Computed values

monoclinic Ca2Pt2In in C2/c, no. 15, r2SCAN-relaxed structure, b < c < a by PBEsol + Boltzmann transport with a constant mean free path (remark: the same calculation in r2SCAN missed its lab check; the mean Hall coefficient's sign depends on the scattering that is assumed) => ordinary weak-field Hall coefficient at 295 K (negative if electron-like) (averaged over directions) 2.13 ×10⁻¹⁰ m³/C
β-MgPd3 by PBEsol + Boltzmann transport with electron-phonon scattering (remark: the same calculation in r2SCAN missed its lab check on Hall coefficients for a constant mean free path) => ordinary weak-field Hall coefficient at 295 K (negative if electron-like) -1.23 ×10⁻¹⁰ m³/C, phonon-limited Hall mobility at 295 K 14 cm²/(V s)
trigonal Rb2Hg7 in P-3m1, no. 164, r2SCAN-relaxed structure by HSE06 + Boltzmann transport with a constant relaxation time (remark: the same calculation in r2SCAN missed its lab check on Hall coefficients for a constant mean free path) => ordinary weak-field Hall coefficient at 295 K (negative if electron-like) (field along a) -2.16 ×10⁻¹⁰ m³/C, ordinary weak-field Hall coefficient at 295 K (negative if electron-like) (field along c) 5.00 ×10⁻¹⁰ m³/C, ordinary weak-field Hall coefficient at 295 K (negative if electron-like) (averaged over directions) 0.229 ×10⁻¹⁰ m³/C
cubic ScAu2In in Fm-3m, no. 225, r2SCAN-relaxed structure by LAK + Boltzmann transport with a constant mean free path (remark: the same calculation in r2SCAN missed its lab check; the mean Hall coefficient's sign depends on the scattering that is assumed) => ordinary weak-field Hall coefficient at 295 K (negative if electron-like) 0.844 ×10⁻¹⁰ m³/C
hexagonal YNiP in P63/mmc, no. 194, r2SCAN-relaxed structure by HSE06 + Boltzmann transport with a constant relaxation time (remark: the same calculation in r2SCAN missed its lab check on Hall coefficients for a constant mean free path) => ordinary weak-field Hall coefficient at 295 K (negative if electron-like) (field along a) -0.865 ×10⁻¹⁰ m³/C, ordinary weak-field Hall coefficient at 295 K (negative if electron-like) (field along c) 10.3 ×10⁻¹⁰ m³/C, ordinary weak-field Hall coefficient at 295 K (negative if electron-like) (averaged over directions) 2.87 ×10⁻¹⁰ m³/C
rhombohedral Mo6SbS8 in R-3, no. 148, r2SCAN-relaxed structure by r²SCAN+SOC + Boltzmann transport with a constant mean free path (remark: the same calculation in r2SCAN missed its lab check; a component's sign depends on the scattering that is assumed; so anisotropic that a polycrystal's value can lie far from the mean) => ordinary weak-field Hall coefficient at 295 K (negative if electron-like) (field along a) 4.09 ×10⁻¹⁰ m³/C, ordinary weak-field Hall coefficient at 295 K (negative if electron-like) (field along c) 8.26 ×10⁻¹⁰ m³/C, ordinary weak-field Hall coefficient at 295 K (negative if electron-like) (averaged over directions) 5.48 ×10⁻¹⁰ m³/C
La3Pt4Zn4 in Immm, r2SCAN structure, axes a < b < c by LAK + Boltzmann transport with a constant mean free path (remark: the same calculation in r2SCAN missed its lab check; the mean Hall coefficient's sign depends on the scattering that is assumed; so anisotropic that a polycrystal's value can lie far from the mean) => ordinary weak-field Hall coefficient at 295 K (negative if electron-like) (field along a) 2.77 ×10⁻¹⁰ m³/C, ordinary weak-field Hall coefficient at 295 K (negative if electron-like) (field along b) -1.93 ×10⁻¹⁰ m³/C, ordinary weak-field Hall coefficient at 295 K (negative if electron-like) (field along c) -1.88 ×10⁻¹⁰ m³/C, ordinary weak-field Hall coefficient at 295 K (negative if electron-like) (averaged over directions) -0.348 ×10⁻¹⁰ m³/C
hexagonal La10Si8O3 in P6/mmm, no. 191, r2SCAN-relaxed structure by HSE06 + Boltzmann transport with a constant mean free path (remark: the same calculation in r2SCAN missed its lab check) => ordinary weak-field Hall coefficient at 295 K (negative if electron-like) (field along a) 3.13 ×10⁻¹⁰ m³/C, ordinary weak-field Hall coefficient at 295 K (negative if electron-like) (field along c) -7.81 ×10⁻¹⁰ m³/C, ordinary weak-field Hall coefficient at 295 K (negative if electron-like) (averaged over directions) -0.514 ×10⁻¹⁰ m³/C
SrMgPt in Pnma, r2SCAN structure, axes b < a < c by r²SCAN + Boltzmann transport with a constant relaxation time (remark: this method missed its lab check on Hall coefficients for a constant mean free path; the mean Hall coefficient's sign depends on the scattering that is assumed) => ordinary weak-field Hall coefficient at 295 K (negative if electron-like) (field along a) -0.490 ×10⁻¹⁰ m³/C, ordinary weak-field Hall coefficient at 295 K (negative if electron-like) (field along b) 4.86 ×10⁻¹⁰ m³/C, ordinary weak-field Hall coefficient at 295 K (negative if electron-like) (field along c) -0.602 ×10⁻¹⁰ m³/C, ordinary weak-field Hall coefficient at 295 K (negative if electron-like) (averaged over directions) 1.26 ×10⁻¹⁰ m³/C
shandite-type Pd3Tl2S2, r2SCAN-relaxed structure by r²SCAN + Boltzmann transport with a constant mean free path (remark: this method missed its lab check; a component's sign depends on the scattering that is assumed; the bands' parts of the mean Hall coefficient nearly cancel, so unequal scattering could change even its sign) => ordinary weak-field Hall coefficient at 295 K (negative if electron-like) (field along a) -6.67 ×10⁻¹⁰ m³/C, ordinary weak-field Hall coefficient at 295 K (negative if electron-like) (field along c) -1.42 ×10⁻¹⁰ m³/C, ordinary weak-field Hall coefficient at 295 K (negative if electron-like) (averaged over directions) -4.92 ×10⁻¹⁰ m³/C
Th3P4-type La3Te4, r2SCAN-relaxed structure by HSE06 + Boltzmann transport with a constant relaxation time (remark: the same calculation in r2SCAN missed its lab check on Hall coefficients for a constant mean free path; without dispersion, so weakly bound layers or chains may lie too far apart) => ordinary weak-field Hall coefficient at 295 K (negative if electron-like) -16.1 ×10⁻¹⁰ m³/C
tetragonal Hf2Pd in I4/mmm, no. 139, r2SCAN-relaxed structure by PBEsol + Boltzmann transport with a constant relaxation time (remark: the same calculation in r2SCAN missed its lab check on Hall coefficients for a constant mean free path) => ordinary weak-field Hall coefficient at 295 K (negative if electron-like) (field along a) 2.11 ×10⁻¹⁰ m³/C, ordinary weak-field Hall coefficient at 295 K (negative if electron-like) (field along c) -2.02 ×10⁻¹⁰ m³/C, ordinary weak-field Hall coefficient at 295 K (negative if electron-like) (averaged over directions) 0.732 ×10⁻¹⁰ m³/C
D0a TiCu3, lattice constants a < c < b by r²SCAN + Boltzmann transport with electron-phonon scattering (remark: this method missed its lab check on Hall coefficients for a constant mean free path; so anisotropic that a polycrystal's value can lie far from the mean; may not be converged) => ordinary weak-field Hall coefficient at 295 K (negative if electron-like) (field along a) -0.795 ×10⁻¹⁰ m³/C, ordinary weak-field Hall coefficient at 295 K (negative if electron-like) (field along b) -0.534 ×10⁻¹⁰ m³/C, ordinary weak-field Hall coefficient at 295 K (negative if electron-like) (field along c) -0.296 ×10⁻¹⁰ m³/C, ordinary weak-field Hall coefficient at 295 K (negative if electron-like) (averaged over directions) -0.542 ×10⁻¹⁰ m³/C, phonon-limited Hall mobility at 295 K (from the means over directions) 1.9 cm²/(V s)
Ba5Al5Pb in P-6m2, r2SCAN structure by PBEsol + Boltzmann transport with a constant relaxation time (remark: the same calculation in r2SCAN missed its lab check on Hall coefficients for a constant mean free path) => ordinary weak-field Hall coefficient at 295 K (negative if electron-like) (field along a) 11.9 ×10⁻¹⁰ m³/C, ordinary weak-field Hall coefficient at 295 K (negative if electron-like) (field along c) -11.5 ×10⁻¹⁰ m³/C, ordinary weak-field Hall coefficient at 295 K (negative if electron-like) (averaged over directions) 4.08 ×10⁻¹⁰ m³/C
Zr2Al3 in Fdd2, r2SCAN structure, axes c < a < b by PBEsol + Boltzmann transport with a constant mean free path (remark: the same calculation in r2SCAN missed its lab check; so anisotropic that a polycrystal's value can lie far from the mean) => ordinary weak-field Hall coefficient at 295 K (negative if electron-like) (field along a) 5.07 ×10⁻¹⁰ m³/C, ordinary weak-field Hall coefficient at 295 K (negative if electron-like) (field along b) 2.63 ×10⁻¹⁰ m³/C, ordinary weak-field Hall coefficient at 295 K (negative if electron-like) (field along c) 6.84 ×10⁻¹⁰ m³/C, ordinary weak-field Hall coefficient at 295 K (negative if electron-like) (averaged over directions) 4.85 ×10⁻¹⁰ m³/C
B2 YAu in Pm-3m, no. 221, r2SCAN-relaxed structure by HSE06 + Boltzmann transport with a constant mean free path (remark: the same calculation in r2SCAN missed its lab check) => ordinary weak-field Hall coefficient at 295 K (negative if electron-like) 0.520 ×10⁻¹⁰ m³/C
hexagonal Li3Zn2Sn4 in P63/mmc, no. 194, r2SCAN-relaxed structure by r²SCAN + Boltzmann transport with a constant mean free path (remark: this method missed its lab check) => ordinary weak-field Hall coefficient at 295 K (negative if electron-like) (field along a) 11.4 ×10⁻¹⁰ m³/C, ordinary weak-field Hall coefficient at 295 K (negative if electron-like) (field along c) 13.8 ×10⁻¹⁰ m³/C, ordinary weak-field Hall coefficient at 295 K (negative if electron-like) (averaged over directions) 12.2 ×10⁻¹⁰ m³/C
rhombohedral Zr3O in R32, no. 155, r2SCAN-relaxed structure by PBEsol + Boltzmann transport with a constant relaxation time (remark: the same calculation in r2SCAN missed its lab check on Hall coefficients for a constant mean free path; so anisotropic that a polycrystal's value can lie far from the mean) => ordinary weak-field Hall coefficient at 295 K (negative if electron-like) (field along a) -4.18 ×10⁻¹⁰ m³/C, ordinary weak-field Hall coefficient at 295 K (negative if electron-like) (field along c) 9.50 ×10⁻¹⁰ m³/C, ordinary weak-field Hall coefficient at 295 K (negative if electron-like) (averaged over directions) 0.376 ×10⁻¹⁰ m³/C
CaCuBi in P63/mmc, r2SCAN structure by LAK + Boltzmann transport with a constant relaxation time (remark: the same calculation in r2SCAN missed its lab check on Hall coefficients for a constant mean free path; without dispersion, so weakly bound layers or chains may lie too far apart; its Fermi surface is small, so slight doping could change this greatly; it has a gap, or nearly one, in some functional, so may be no metal; the mean Hall coefficient's sign depends on the scattering that is assumed; so anisotropic that a polycrystal's value can lie far from the mean) => ordinary weak-field Hall coefficient at 295 K (negative if electron-like) (field along a) 950 ×10⁻¹⁰ m³/C, ordinary weak-field Hall coefficient at 295 K (negative if electron-like) (field along c) 2980 ×10⁻¹⁰ m³/C, ordinary weak-field Hall coefficient at 295 K (negative if electron-like) (averaged over directions) 1630 ×10⁻¹⁰ m³/C
Ta2PdSe6 in C2/m, r2SCAN structure, axes b < c < a by r²SCAN+SOC + Boltzmann transport with a constant mean free path (remark: the same calculation in r2SCAN missed its lab check; without dispersion, so weakly bound layers or chains may lie too far apart; the mean Hall coefficient's sign depends on the scattering that is assumed; so anisotropic that a polycrystal's value can lie far from the mean; numerically unsure, as it hardly conducts in one direction) => ordinary weak-field Hall coefficient at 295 K (negative if electron-like) (averaged over directions) 2.52 ×10⁻¹⁰ m³/C
monoclinic La2AuP2O in C2/m, no. 12, r2SCAN-relaxed structure, b < c < a by PBEsol + Boltzmann transport with a constant relaxation time (remark: the same calculation in r2SCAN missed its lab check on Hall coefficients for a constant mean free path; its Fermi surface is small, so slight doping could change this greatly; it has a gap, or nearly one, in some functional, so may be no metal; a component's sign depends on the scattering that is assumed; so anisotropic that a polycrystal's value can lie far from the mean) => ordinary weak-field Hall coefficient at 295 K (negative if electron-like) (averaged over directions) -47.7 ×10⁻¹⁰ m³/C
Lu5Ge3 in P63/mcm, r2SCAN structure by HSE06 + Boltzmann transport with a constant mean free path (remark: the same calculation in r2SCAN missed its lab check) => ordinary weak-field Hall coefficient at 295 K (negative if electron-like) (field along a) -6.44 ×10⁻¹⁰ m³/C, ordinary weak-field Hall coefficient at 295 K (negative if electron-like) (field along c) -22.8 ×10⁻¹⁰ m³/C, ordinary weak-field Hall coefficient at 295 K (negative if electron-like) (averaged over directions) -11.9 ×10⁻¹⁰ m³/C
rhombohedral Ni3Se2 in R32, no. 155, r2SCAN-relaxed structure by PBEsol + Boltzmann transport with a constant mean free path (remark: the same calculation in r2SCAN missed its lab check) => ordinary weak-field Hall coefficient at 295 K (negative if electron-like) (field along a) -0.944 ×10⁻¹⁰ m³/C, ordinary weak-field Hall coefficient at 295 K (negative if electron-like) (field along c) -1.23 ×10⁻¹⁰ m³/C, ordinary weak-field Hall coefficient at 295 K (negative if electron-like) (averaged over directions) -1.04 ×10⁻¹⁰ m³/C
tetragonal PtCd in P4/mmm, no. 123, r2SCAN-relaxed structure by r²SCAN + Boltzmann transport with a constant relaxation time (remark: this method missed its lab check on Hall coefficients for a constant mean free path; the mean Hall coefficient's sign depends on the scattering that is assumed) => ordinary weak-field Hall coefficient at 295 K (negative if electron-like) (field along a) -0.456 ×10⁻¹⁰ m³/C, ordinary weak-field Hall coefficient at 295 K (negative if electron-like) (field along c) 1.18 ×10⁻¹⁰ m³/C, ordinary weak-field Hall coefficient at 295 K (negative if electron-like) (averaged over directions) 0.088 ×10⁻¹⁰ m³/C
L12 MgAg3 in Pm-3m, no. 221, r2SCAN-relaxed structure by r²SCAN + Boltzmann transport with a constant mean free path (remark: this method missed its lab check; the bands' parts of the mean Hall coefficient nearly cancel, so unequal scattering could change even its sign) => ordinary weak-field Hall coefficient at 295 K (negative if electron-like) -0.319 ×10⁻¹⁰ m³/C
MnP-type WP, crystal structure from r2SCAN, cell edges b, a, c in order of increasing length by LAK + Boltzmann transport with a constant relaxation time (remark: the same calculation in r2SCAN missed its lab check on Hall coefficients for a constant mean free path; so anisotropic that a polycrystal's value can lie far from the mean) => ordinary weak-field Hall coefficient at 295 K (negative if electron-like) (field along a) -1.19 ×10⁻¹⁰ m³/C, ordinary weak-field Hall coefficient at 295 K (negative if electron-like) (field along b) -4.99 ×10⁻¹⁰ m³/C, ordinary weak-field Hall coefficient at 295 K (negative if electron-like) (field along c) 3.31 ×10⁻¹⁰ m³/C, ordinary weak-field Hall coefficient at 295 K (negative if electron-like) (averaged over directions) -0.955 ×10⁻¹⁰ m³/C
orthorhombic LiSr2Ge3 in Fddd, no. 70, r2SCAN-relaxed structure, a < b < c by r²SCAN+SOC + Boltzmann transport with a constant relaxation time (remark: the same calculation in r2SCAN missed its lab check on Hall coefficients for a constant mean free path; its Fermi surface is small, so slight doping could change this greatly; so anisotropic that a polycrystal's value can lie far from the mean) => ordinary weak-field Hall coefficient at 295 K (negative if electron-like) (field along a) 117 ×10⁻¹⁰ m³/C, ordinary weak-field Hall coefficient at 295 K (negative if electron-like) (field along b) 89.3 ×10⁻¹⁰ m³/C, ordinary weak-field Hall coefficient at 295 K (negative if electron-like) (field along c) -133 ×10⁻¹⁰ m³/C, ordinary weak-field Hall coefficient at 295 K (negative if electron-like) (averaged over directions) 24.2 ×10⁻¹⁰ m³/C
tetragonal TaTe4 in P4/mcc, no. 124, r2SCAN-relaxed structure by LAK + Boltzmann transport with a constant mean free path (remark: the same calculation in r2SCAN missed its lab check; without dispersion, so weakly bound layers or chains may lie too far apart; so anisotropic that a polycrystal's value can lie far from the mean) => ordinary weak-field Hall coefficient at 295 K (negative if electron-like) (field along a) -6.36 ×10⁻¹⁰ m³/C, ordinary weak-field Hall coefficient at 295 K (negative if electron-like) (field along c) -26.7 ×10⁻¹⁰ m³/C, ordinary weak-field Hall coefficient at 295 K (negative if electron-like) (averaged over directions) -13.1 ×10⁻¹⁰ m³/C
VIr3 in Pm-3m, r2SCAN structure by r²SCAN+SOC + Boltzmann transport with a constant relaxation time (remark: the same calculation in r2SCAN missed its lab check on Hall coefficients for a constant mean free path) => ordinary weak-field Hall coefficient at 295 K (negative if electron-like) 3.25 ×10⁻¹⁰ m³/C
LaRh2Ge2 in I4/mmm, r2SCAN structure by LAK + Boltzmann transport with a constant mean free path (remark: the same calculation in r2SCAN missed its lab check; a component's sign depends on the scattering that is assumed; so anisotropic that a polycrystal's value can lie far from the mean) => ordinary weak-field Hall coefficient at 295 K (negative if electron-like) (field along a) 3.44 ×10⁻¹⁰ m³/C, ordinary weak-field Hall coefficient at 295 K (negative if electron-like) (field along c) -5.12 ×10⁻¹⁰ m³/C, ordinary weak-field Hall coefficient at 295 K (negative if electron-like) (averaged over directions) 0.590 ×10⁻¹⁰ m³/C
YNi2Si2 in I4/mmm, r2SCAN structure by r²SCAN + Boltzmann transport with a constant relaxation time (remark: this method missed its lab check on Hall coefficients for a constant mean free path; the mean Hall coefficient's sign depends on the scattering that is assumed) => ordinary weak-field Hall coefficient at 295 K (negative if electron-like) (field along a) 1.41 ×10⁻¹⁰ m³/C, ordinary weak-field Hall coefficient at 295 K (negative if electron-like) (field along c) -1.55 ×10⁻¹⁰ m³/C, ordinary weak-field Hall coefficient at 295 K (negative if electron-like) (averaged over directions) 0.421 ×10⁻¹⁰ m³/C
hexagonal ZrAuGa in P-6m2, no. 187, r2SCAN-relaxed structure by HSE06 + Boltzmann transport with a constant relaxation time (remark: the same calculation in r2SCAN missed its lab check on Hall coefficients for a constant mean free path; the mean Hall coefficient's sign depends on the scattering that is assumed) => ordinary weak-field Hall coefficient at 295 K (negative if electron-like) (field along a) 24.4 ×10⁻¹⁰ m³/C, ordinary weak-field Hall coefficient at 295 K (negative if electron-like) (field along c) 55.5 ×10⁻¹⁰ m³/C, ordinary weak-field Hall coefficient at 295 K (negative if electron-like) (averaged over directions) 34.8 ×10⁻¹⁰ m³/C